Crystal, Space group, System, Method, Calculated E_gap [eV], lab value
TiGeO4, "Cmmm, #65", -, HSE06, 2.77, -
CuAgAs2S2, "Pmn21, #31", -, GGA-PBE, 0.00, -
SnCl4 (tin tetrachloride), "P2/c, #13", -, HSE06@PBE, 3.61, -
AgLiF2(110) surface, "Pmn21, #31", 8.5 Å film, WC, 1.81, -
Al2Ce2GeSi, "Imm2, #44", -, GGA-PBE, 0.00, -
AlTiAs(010) surface, "Fdd2, #43", 6.7 Å film, GGA-PBE, 0.00, -
TiSeTe, "P3m1, #156", "ultrathin sheet, 5 layers", LDA, 0.00, -
cubic boron nitride(110) surface, -, 5.1 Å film, PBE0@PBE, 4.82, "bulk BN (cubic (c-BN), F-43m): band gap 6.35 eV"